compound & case & functional & remark & result \\
\hline
V_Si near the Si$_{3}$N$_{4}$/Si(001) interface & 5.5 Å into the Si from interface 2, at a site bonded to 4 Si & TASK & one site in one model; the same calculation in HSE06 missed its lab check & E$_{t}$ − E$_{v}$ (0/-1), Si 0.94 eV \\
interstitial H near the interface of SiO2 on Si(110) & 0.2 Å into the Si from interface 1, bonded to 1 Si at charge +1, bonded to 1 Si at charge -1 & HISS & one site in one model; its depth differs with its charge; the same calculation in HSE06 missed its lab check & E$_{t}$ − E$_{v}$ (+1/-1), Si 1.28 eV \\